Calculated properties

alpha-quartz germanium dioxide, Hf_Ge–Hᵢ complex, charge 0, spin 1/2, about C1 symmetry, nucleus: O with 2 Ge at 1.73 to 1.78 Å, 1.78 Å from the atom with the most spin / PBEsol on HSE06 geometries (remark: this charge is never the stable one) / a_iso(¹⁷O): -43.8 MHz / anisotropic ¹⁷O hyperfine coupling constant b (A∥ = a + 2b): -3.78 MHz / electric quadrupole interaction constant eQV_zz/h of O-17: -7.64 MHz / spin density integrated over the atom's Voronoi cell: 0.028 electrons